First-principles data

## TaCoIr2 (I-4m2)
PBEsol results
atomic volume: 13.8 Å^3/atom

## Ga2Ni2NbTa (P-4m2)
HSE06 results
atomic volume: 15.4 Å^3/atom

## Al2GaBAs4 (Amm2)
WC results
atomic volume: 20.4 Å^3/atom

## CsPN2 (Fd-3m)
N12-SX results
atomic volume: 13.6 Å^3/atom